{"formula": "monoclinic hafnium oxide", "case": "S-Ta pair (S_O–Ta_Hf), charge 0, spin 1/2, on the O site with 3 Hf at a mean 2.08 Å, about C1 symmetry, nucleus: O with 1 Ta at 2.11 Å and 3 Hf at 2.14 to 2.25 Å, 2.11 Å from the atom with the most spin", "xc": "HSE06", "remark": "the sign means little, as η is near 1", "oxygen-17 quadrupole coupling constant (QCC) [MHz]": -0.84, "EFG asymmetry (V_xx − V_yy)/V_zz": 0.96}
{"formula": "monoclinic ZrO2", "sg": "P21/c", "case": "La on Zr's site next to N on O's site, charge +1, spin 1/2, on the O site with 3 Zr at a mean 2.09 Å, about C1 symmetry, nucleus: O with 3 Zr at 2.08 to 2.12 Å, 2.7 Å from the atom with the most spin", "xc": "r²SCAN on HSE06 geometries", "oxygen-17 quadrupole coupling constant (QCC) [MHz]": -0.99, "Voronoi atomic spin population ρ [electrons]": 0.031}
{"formula": "α-alumina", "case": "Rh interstitial (Rh_i), charge +1, spin 1, about S6 symmetry, nucleus: O with 4 Al at 1.88 to 2.09 Å and 1 Rh at 2.15 Å, 2.15 Å from the atom with the most spin, mean of 6 alike", "xc": "r²SCAN on HSE06 geometries", "oxygen-17 quadrupole coupling constant (QCC) [MHz]": 1.71, "Voronoi atomic spin population ρ [electrons]": 0.085}
{"formula": "HfSiO4", "sg": "I41/amd", "case": "La on Hf's site, charge +1, spin 1, about C1 symmetry, nucleus: O with 1 Si at 1.66 Å and 2 Hf at 2.19 to 2.29 Å, 2.25 Å from the atom with the most spin", "xc": "DD-PBE0 on HSE06 geometries", "remark": "the defect's images may have set the spin's place; the sign means little, as η is near 1", "oxygen-17 quadrupole coupling constant (QCC) [MHz]": 4.20}
{"formula": "HZO", "sg": "Pc", "case": "N-Y pair (N_O–Y_Hf), polar orthorhombic phase, Hf and Zr in alternate (001) planes, charge +3, spin 1/2, on the O site with 2 Hf and 1 Zr at a mean 2.11 Å, about C1 symmetry, nucleus: O with 2 Zr at 2.13 to 2.25 Å and 2 Hf at 2.13 to 2.34 Å, 2.53 Å from the atom with the most spin", "xc": "r²SCAN on HSE06 geometries", "oxygen-17 quadrupole coupling constant (QCC) [MHz]": -1.36, "Voronoi atomic spin population ρ [electrons]": 0.019}